* one Hf atom on free-standing pristine monolayer 1H-MoTe2, at the transition state for passing through: r²SCAN+rVV10 (remark: the top is a crossing of two electronic states) out-of-plane distance from the centre plane of the sheet 3.06 Å, QTAIM charge of Hf 1.12 e, minimum Hf–Te distance 2.67 Å, minimum Hf–Mo distance 2.99 Å, energy required to deform the sheet 0.86 eV
* the gas-phase dissociative electron attachment e⁻ + CF3OCF3 → CF3OCF2 + F⁻, parent molecule: bis(trifluoromethyl) ether: PBE0-D3(BJ)//ωB97X-D3(BJ) (remark: not checked against measurements) thermochemical threshold at 0 K 2.00 eV
* hexagonal gallium nitride, Zn at the Ga position complexed with a H interstitial, q = 0, C3v: HSE06 at r²SCAN's lattice H-N bond distance at the defect site 1.007 Å
* clean (010) facet of α-MoO3, ligand transfer O* + SiF4 → O-SiF3* + F*, which hands F to a top Mo atom (originally bonded to 6 O), A = 1.29 nm² per surface cell: r²SCAN+rVV10 (remark: the slab may be too thin) ΔZPE of activation from the adsorbed state 0.00 eV, ZPE correction to E_TS (referenced to separated reactants) 0.02 eV, ZPE correction to the adsorption energy before reaction 0.02 eV, ZPVE correction to ΔE_rxn (product relative to separated reactants) 0.04 eV